LaCuO₃ in Pnma, no. 62 | r²SCAN | electron effective mass 1.10 mₑ
C₆H₁₂Cl₂GeSe₂ in Cmc2₁, no. 36 | r2SCAN+rVV10 | electron effective mass 1.40 mₑ
YCuSnS₃ in Cmcm, no. 63 | r²SCAN | electron effective mass 0.63 mₑ
W₃O₈ in P2/c, no. 13 | r2SCAN+U | electron effective mass 8.30 mₑ
Pr₃Si₂O₇Cl₃ in P2₁, no. 4 | r²SCAN | electron effective mass 1.50 mₑ
Ag2GeTeS2 in Imm2 | r2SCAN+rVV10 | electron effective mass 0.13 mₑ
C₁₆H₁₄CdN₆S₄ in P1̄, no. 2 | r2SCAN+rVV10 | electron effective mass 9.70 mₑ
Fe₂P₂O₇ in C2/m, no. 12 | r2SCAN+U | electron effective mass 1.50 mₑ
Rb₃Cd₂SbO₆ in C2/m, no. 12 | r²SCAN | electron effective mass 0.33 mₑ
TbYNBr₃ in C2/m, no. 12 | r2SCAN+rVV10 | electron effective mass 1.40 mₑ
K₃FeAs₂O₆ in P3̄m1, no. 164 | r2SCAN+U | electron effective mass 6.30 mₑ
Na₃Mn₂Se₄ in C2/c, no. 15 | r2SCAN+rVV10 | electron effective mass 4.40 mₑ
NaMnVO₄ in Pnma, no. 62 | r2SCAN+U | electron effective mass 12.00 mₑ
CsRb₂VO₄ in Pmn2₁, no. 31 | r²SCAN | electron effective mass 0.75 mₑ
C₂₆H₂₄Cl₂CoN₄O₈ in P1̄, no. 2 | r2SCAN+rVV10 | electron effective mass 9.40 mₑ
Ca3FeRhO6 in R-3c | r2SCAN+U | electron effective mass 20.00 mₑ
FrLiI₂ in P4/nmm, no. 129 | r2SCAN+rVV10 | electron effective mass 0.32 mₑ
Ba₂GaUO₆ in Fm3̄m, no. 225 | r2SCAN+U | electron effective mass 2.60 mₑ
Rb4Bi2O5 in Cm | r²SCAN | electron effective mass 1.40 mₑ
Ca₄SiI₄ in C2/m, no. 12 | r2SCAN+rVV10 | electron effective mass 0.51 mₑ
Y2NiPtO6 in P21/c | r2SCAN+U | electron effective mass 2.90 mₑ
GdCu₂ScO₂Se₂ in P4mm, no. 99 | r²SCAN | electron effective mass 1.30 mₑ
half-Heusler ErAuSn in F4̄3m, no. 216 | r²SCAN | electron effective mass 0.38 mₑ
NaSnVO5 in C2/c | r²SCAN | electron effective mass 1.20 mₑ
K₃U₂NpO₉ in P3̄m1, no. 164 | r²SCAN | electron effective mass 22.00 mₑ
CsAgI₂ in I4/mcm, no. 140 | r2SCAN+rVV10 | electron effective mass 0.34 mₑ
Cs₃Hg₂NiF₉ in P3̄m1, no. 164 | r2SCAN+U | electron effective mass 0.45 mₑ
KYb(SO4)2 in P-1 | r²SCAN | electron effective mass 42.00 mₑ
Cs₃DyY₂Se₆ in C2/m, no. 12 | r2SCAN+rVV10 | electron effective mass 0.47 mₑ
Y2GeCl2 in R-3m | r2SCAN+rVV10 | electron effective mass 0.36 mₑ
Li7VAs4 in C2/c | r²SCAN | electron effective mass 2.60 mₑ
PdSeF6 in R-3 | r²SCAN | electron effective mass 7.40 mₑ